{"formula": "C on Si's site with added F near the interface of nitrided SiO2 on the polar faces of 4H-SiC", "case": "0.7 Å into the 4H-SiC from interface 1, the Si face, (0001), of 4H-SiC against nitrided SiO2", "xc": "DFT (r2SCAN)", "remark": "one site in one model; not checked against measurements", "F binding energy at fixed charge state q = +1 (free-atom reference, positive = bound) [eV]": 6.11, "F binding energy at fixed charge state q = 0 (free-atom reference, positive = bound) [eV]": 5.01, "F binding energy at fixed charge state q = -1 (free-atom reference, positive = bound) [eV]": 6.41, "E_bind relative to an isolated F atom (Fermi energy at the 4H-SiC VBM, positive for exothermic binding) [eV]": 6.11, "binding energy relative to an isolated F atom with the Fermi level at midgap of 4H-SiC (positive = bound) [eV]": 5.25, "F binding energy Eb (free-atom reference, positive if bound, EF at the 4H-SiC CBM) [eV]": 6.41}
{"formula": "normal Si–Si bond plus one extra F atom near the interface of SiO2 with Si0.75Ge0.25(001) pseudomorphically strained to Si", "case": "1.5 Å into the Si0.75Ge0.25 from interface 1", "xc": "hybrid DFT (HSE06)", "remark": "one site in one model; the passivant doesn't stay bonded at the defect; the defect moves or rebonds away from this site; its depth differs with its charge; not checked against measurements", "F binding energy at fixed charge state q = 0 (free-atom reference, positive = bound) [eV]": 4.32, "F binding energy Eb (free-atom reference, positive if bound, EF at Si0.75Ge0.25 midgap) [eV]": 4.32, "E_bind(F) (isolated-atom reference, exothermic positive, EF = E_CBM of Si0.75Ge0.25) [eV]": 4.54}
{"formula": "V_O + F near the interface of a-HfO2 on a-SiO2 (model 2)", "case": "1.0 Å into the amorphous HfO2 from interface 1", "xc": "hybrid DFT (HSE06)", "remark": "one site in one model; not checked against measurements", "F binding energy at fixed charge state q = +1 (free-atom reference, positive = bound) [eV]": 6.94, "F binding energy with EF at the conduction band edge of a-HfO2 (free-atom reference, positive = bound) [eV]": 5.25}
{"formula": "V_N–F complex near the Si(001)/Si3N4 interface", "case": "3.7 Å into the amorphous Si3N4 from interface 1", "xc": "hybrid DFT (HSE06)", "remark": "one site in one model; not checked against measurements", "F binding energy at fixed charge state q = +1 (free-atom reference, positive = bound) [eV]": 3.90, "F binding energy at fixed charge state q = 0 (free-atom reference, positive = bound) [eV]": 5.16, "E_bind (isolated F atom reference, EF = E_VBM(Si), > 0 if bound) [eV]": 4.95, "Eb vs. free F atom (EF at Si midgap, positive if bound) [eV]": 5.12, "Eb vs. free F atom (EF = EC of Si, positive if bound) [eV]": 4.78}
{"formula": "interfacial N dangling bond backed by three Ga, with F added, in SiO2 on the polar faces of Al0.25Ga0.75N", "case": "1.1 Å into the Al0.25Ga0.75N from interface 2, the N face, (000-1), of Al0.25Ga0.75N against SiO2", "xc": "DFT (r2SCAN)", "remark": "one site in one model; the site was built around H, so may be tight; a lower structure may be missing; the passivant doesn't stay bonded at the defect; the defect moves or rebonds away from this site; not checked against measurements", "F binding energy at fixed charge state q = -1 (free-atom reference, positive = bound) [eV]": 1.76, "E_bind(F) (isolated-atom reference, exothermic positive, EF = E_CBM of Al0.25Ga0.75N) [eV]": 2.62}
{"formula": "F at a regular Si–Si bond near the interface of SiO2 on relaxed (unstrained) Si0.25Ge0.75(001)", "case": "0.7 Å into the Si0.25Ge0.75 from interface 2", "xc": "hybrid DFT (HSE06)", "remark": "one site in one model; the passivant doesn't stay bonded at the defect; the defect moves or rebonds away from this site; not checked against measurements", "F binding energy Eb (free-atom reference, positive if bound, EF at Si0.25Ge0.75 midgap) [eV]": 4.04, "E_bind(F) (isolated-atom reference, exothermic positive, EF = E_CBM of Si0.25Ge0.75) [eV]": 4.45}
{"formula": "carbon substituting for oxygen together with added fluorine near the amorphous SiO2/amorphous InGaZnO4 interface", "case": "1.7 Å into the amorphous InGaZnO4 from interface 1", "xc": "hybrid DFT (HSE06)", "remark": "one site in one model; includes a wider rearrangement of the stack; the passivant doesn't stay bonded at the defect; an unsure charge correction; not checked against measurements", "F binding energy at fixed charge state q = +3 (free-atom reference, positive = bound) [eV]": 4.97}
{"formula": "an N dangling bond (backed by two Si) with added F near the interface of Si3N4 on the polar faces of GaN", "case": "5.4 Å into the amorphous Si3N4 from interface 1, the Ga face, (0001), of GaN against Si3N4", "xc": "hybrid DFT (HSE06)", "remark": "one site in one model; the site was built around H, so may be tight; a lower structure may be missing; a nearby site is lower; a lower state of another sort isn't counted; not checked against measurements", "F binding energy at fixed charge state q = 0 (free-atom reference, positive = bound) [eV]": 1.82, "Eb vs. free F atom (EF = EV of GaN, positive when bound) [eV]": 0.22}
{"formula": "a P vacancy with added F near the interface of pseudomorphic In0.5Ga0.5As on InP(001)", "case": "2.3 Å into the InP from interface 1", "xc": "hybrid DFT (HSE06)", "remark": "one site in one model; not checked against measurements", "F binding energy at fixed charge state q = +2 (free-atom reference, positive = bound) [eV]": 5.40, "F binding energy at fixed charge state q = +1 (free-atom reference, positive = bound) [eV]": 4.35, "Eb vs. free F atom (EF = EV of In0.5Ga0.5As, positive when bound) [eV]": 4.92, "F binding energy Eb (free-atom reference, positive if bound, EF at In0.5Ga0.5As midgap) [eV]": 4.66}
{"formula": "an O vacancy with added F near the interface of orthorhombic Hf0.5Zr0.5O2(100) on amorphous SiO2", "case": "5.9 Å into the orthorhombic Hf0.5Zr0.5O2 from interface 1", "xc": "HISS", "remark": "one site in one model; not checked against measurements", "F binding energy at fixed charge state q = +1 (free-atom reference, positive = bound) [eV]": 7.16, "F binding energy at fixed charge state q = 0 (free-atom reference, positive = bound) [eV]": 5.97, "binding energy (positive if bound) relative to a free F atom (Fermi level at the VBM of orthorhombic Hf0.5Zr0.5O2) [eV]": 2.92, "binding energy (positive if bound) relative to a free F atom (Fermi level at mid-gap of orthorhombic Hf0.5Zr0.5O2) [eV]": 6.14, "binding energy (positive if bound) relative to a free F atom (Fermi level at the CBM of orthorhombic Hf0.5Zr0.5O2) [eV]": 4.83}
{"formula": "N dangling bond + F, backed by two Si, near the interface of Si3N4 on polar Al0.25Ga0.75N faces", "case": "4.6 Å into the amorphous Si3N4 from interface 2, the N face, (000-1), of Al0.25Ga0.75N against Si3N4", "xc": "hybrid DFT (HSE06)", "remark": "one site in one model; the site was built around H, so may be tight; a lower structure may be missing; the passivant doesn't stay bonded at the defect; the defect moves or rebonds away from this site; not checked against measurements", "F binding energy at fixed charge state q = -1 (free-atom reference, positive = bound) [eV]": 2.00, "E_bind(F) (isolated-atom reference, exothermic positive, EF = E_CBM of Al0.25Ga0.75N) [eV]": 2.78}
{"formula": "Si_2Ge≡Ge• dangling bond with added F, near the SiO2/relaxed Si0.5Ge0.5(001) interface", "case": "0.6 Å into the Si0.5Ge0.5 from interface 2", "xc": "DFT (r2SCAN)", "remark": "one site in one model; the site was built around H, so may be tight; a lower structure may be missing; not checked against measurements", "F binding energy at fixed charge state q = 0 (free-atom reference, positive = bound) [eV]": 4.74, "Eb vs. free F atom (EF = EV of Si0.5Ge0.5, positive when bound) [eV]": 4.74, "F binding energy Eb (free-atom reference, positive if bound, EF at Si0.5Ge0.5 midgap) [eV]": 4.70, "E_bind(F) (isolated-atom reference, exothermic positive, EF = E_CBM of Si0.5Ge0.5) [eV]": 4.41}
{"formula": "O-deficient site (V_O) with added F close to the a-HfO2/a-InGaZnO4 interface", "case": "2.0 Å into the amorphous InGaZnO4 from interface 2", "xc": "DFT (r2SCAN)", "remark": "one site in one model; a nearby site is lower; a lower state of another sort isn't counted; a lower structure may be missing; not checked against measurements", "fluorine binding energy (positive when bound, relative to the free atom) for EF at the top of the valence band of amorphous InGaZnO4 [eV]": 3.16, "E_bind of F (isolated-atom reference, positive = stable against loss of the atom), EF at mid-gap of amorphous InGaZnO4 [eV]": 3.92, "F binding energy with EF at the conduction band edge of a-InGaZnO4 (free-atom reference, positive = bound) [eV]": 4.67}
{"formula": "F-decorated V_O near the interface between Al2O3 and Al0.25Ga0.75N(0001)", "case": "1.1 Å into the amorphous Al2O3 from interface 2, the N face, (000-1), of Al0.25Ga0.75N against Al2O3", "xc": "DFT (r2SCAN)", "remark": "one site in one model; the defect moves or rebonds away from this site; not checked against measurements", "F binding energy at fixed charge state q = +1 (free-atom reference, positive = bound) [eV]": 7.24, "F binding energy Eb (free-atom reference, positive if bound, EF at Al0.25Ga0.75N midgap) [eV]": 6.75, "E_bind(F) (isolated-atom reference, exothermic positive, EF = E_CBM of Al0.25Ga0.75N) [eV]": 5.31}
{"formula": "nitrogen substituting for oxygen together with added fluorine near the amorphous Al2O3/amorphous InGaZnO4 interface", "case": "6.5 Å into the amorphous InGaZnO4 from interface 1", "xc": "DFT (r2SCAN)", "remark": "one site in one model; includes a wider rearrangement of the stack; a lower state of another sort isn't counted; an unsure charge correction; its depth differs with its charge; not checked against measurements", "F binding energy at fixed charge state q = +5 (free-atom reference, positive = bound) [eV]": 3.17}